Computed values

crystal & symmetry & system & functional & remark & result \\
\hline
monoclinic silver plumbite (Ag$_2$PbO$_2$) & #15 & -1.2% biaxial strain in the (010) plane & DFT (r2SCAN) & - & E(ε) − E(0) 1.493 meV atom⁻¹; average in-plane normal stress (+ tensile, − compressive) -1.118 GPa \\
BeSe & P42/mnm & - & BEEF-vdW & - & atomic volume 18.4 Å3/atom \\
half-Heusler BiPdSc & #216 & - & DFT (PBEsol) & without LO-TO splitting & highest Γ-point phonon frequency 197 cm-1 \\
monoclinic CrCa$_2$N$_2$ & #12 & - & DFT (r2SCAN) & - & atomic volume 15.5 Å3/atom \\
trigonal In$_2$ScN$_3$ & #164 & - & MS2 & - & atomic volume 12.2 Å3/atom \\
tetragonal Li2MnSe4Sn & I-4, tetragonal & under biaxial strain of -1.5% in the (001) plane & SevenNet-l3i5 (machine-learned potential) & - & atomic volume 25.9 Å3/atom \\
tetragonal RbCsF$_2$ & #123 & - & DFT (PBEsol) & - & CBM effective mass 0.42 m₀ \\
monoclinic In$_2$Ag$_2$SeS$_3$ & #5 & +0.5% biaxial strain in the (001) plane & DFT (r2SCAN) & - & calculated bandgap energy 0.72 eV \\